Calculated properties

[AM05] AlB2-type YSi2: DOS near EF (about ±0.2 eV) = 0.579 states/eV per atom, mean Fermi velocity ⟨vF⟩ = 7.015 10⁵ m/s